{"compound": "YBiTe3", "space_group": "R-3m", "method": "r2SCAN+rVV10", "density ρ [g cm⁻³]": 6.46, "decomposition energy (negative if stable) [meV/atom]": 41, "E_coh [eV atom⁻¹]": 3.82, "observed": "YBiTe3 (Bi2Te2S type, R-3m): density 6.78 g/cm³ (directly measured density)"}
{"compound": "Y2NiBi4", "space_group": "P-4m2", "method": "r2SCAN+rVV10", "density ρ [g cm⁻³]": 9.54, "decomposition energy (negative if stable) [meV/atom]": 28, "E_coh [eV atom⁻¹]": 4.02, "DOS at the Fermi level [per eV per atom]": 0.43}